DFT results

vacant O site with NH introduced, near the interface of amorphous HfO2 on amorphous In2O3, in the amorphous HfO2, 5.4 Å away from interface 1 / HISS (remark: one site in one model; a metastable level in HSE06; the same calculation in HSE06 missed its lab check) / transition level above valence band of amorphous In2O3 (+1/0) 1.58 eV